Compound  Symmetry  Case  Functional  Result
Co1 Ni2 Pd1  I4̄m2  -  DFT-PBEsol  net moment 0.85 μB per atom
Ag2 Mo5  I4/mmm  neutral missing Ag atom (VAg), in the silver-rich limit, using a cell of 35 atoms  DFT-r2SCAN  defect formation energy 0.52 eV